DFT results

According to DFT (PBE), PtZrGe [F-43m] has a hole eff. mass (directional harmonic avg.) of 0.378 m_0. According to MACE-MPA-0 (machine-learned potential), ZnSiN2 [P3m1] (at 3 GPa) (remark: without LO-TO splitting) has an ω_max(Γ) of 979 cm-1. According to PET-OMat-S (machine-learned potential), AuNi3 [Pm-3m] has an E_form of 0.08 eV atom⁻¹. At the r2SCAN meta-GGA level, PtCo7Fe8 [P4/mmm] shows an electronic DOS in a window of about ±0.4 eV centered on the Fermi energy of 0.463 states/eV per atom, a near-EF spin polarization of -43.41 % and a highest spin magnetic moment among all atomic sites of 3.172 μB. At the PBE+D3(BJ) level, Sn4S5Se3 [P3m1] (+2.4% biaxial strain in the (0001) plane) shows an E_strained − E_unstrained of 10.63 meV/atom and a ⟨σ∥⟩ (tension positive) of 2.915 GPa. Experiment gives unstrained ZnO (P63mc) a shear modulus of 44.3 GPa and a Young's modulus of 123 GPa (298 K, isotropic average from single-crystal elastic constants). According to PET-OMat-S (machine-learned potential), ZnO (zinc oxide) [R-3m] (on the lattice of NiO) has a Voigt–Reuss–Hill shear modulus of 71.50 GPa, a Young's modulus (Voigt–Reuss–Hill average) of 194.1 GPa, a stiffness matrix element C11 of 321.4 GPa, a stiffness matrix element C12 of 178.5 GPa, a stiffness matrix element C13 of 180.2 GPa and a stiffness matrix element C33 of 320.4 GPa. According to DFT (PBE), Ag5CrMg2C2 [P4/mbm] has a calculated gap between occupied and unoccupied bands at the sampled k-points (may overestimate the band gap, reported as 0 below 0.1 eV) of 0.00 eV. At the DFT (PBEsol) level, L10 GaTi (-1.2% biaxial strain in the (001) plane) shows a volume of 14.9 A^3/atom. Experimentally, CuInSe2 (I-42d) has a band gap of 0.98 eV (chalcopyrite). At the B3LYP level, chalcopyrite CuInSe2 [I-42d] shows a calculated bandgap energy of 0.86 eV. According to DFT (PBEsol), Cr6YGe6 [P6/mmm] (+1% uniaxial strain along [0001], other dimensions held) has an avg. NN distance rNN of 2.558 angstrom, a min. Ge–1NN distance of 2.533 angstrom and a maximum distance from Ge to its first-shell neighbors of 3.179 angstrom. At the DFT (PBEsol) level, Mo3TaN4 [P2/m] shows a volume of 10.0 A^3/atom. According to HSEsol, Na3V6N11 [P4bm] (at 5 GPa) has a calculated bandgap energy of 1.49 eV. According to DFT (PBE), Rb3NbO8 [I-42m] has an E_form of -1.43 eV atom⁻¹. At the DFT (PBE) level, Ni2Pt3Fe [Pmmm] (+1% biaxial strain in the (001) plane) shows a maximum distance from Ni to its first-shell neighbors of 2.745 angstrom and a strain component in the direction normal to (001) of -0.733 %. According to DFT (PBE), Tl3AsSe2S [Cm] (+1.6% uniaxial strain along [001], other dimensions held) has an avg. NN distance rNN of 2.639 angstrom, a min. Tl–1NN distance of 2.998 angstrom and a maximum distance from Tl to its first-shell neighbors of 3.562 angstrom. According to DFT (PBEsol), FeCo4 [I4/mmm] (+1% uniaxial strain along [100]) has a lattice parameter c of 17.42 angstrom, a calculated density of 9.143 g/cm³, an avg. NN distance rNN of 2.425 angstrom, a min. Co–1NN distance of 2.418 angstrom, a maximum distance from Co to its first-shell neighbors of 2.509 angstrom and a mean transverse normal strain of -0.280 %.